Computed values

When an ordered monolayer of the phosphonic acid C11H25O3P (R-PO(OH)2 → RPO3H* + ½ H2, R = undecyl) on bare Al(111) surface (3.63 molecules per nm², 1 per cell) is calculated with BEEF-vdW on rev-vdW-DF2 geometries (remark: this kind of calculation missed its lab check; such changes were mostly too negative; a thicker slab binds a little more weakly), the work-function modification Δϕ due to the coating is -1.48 eV.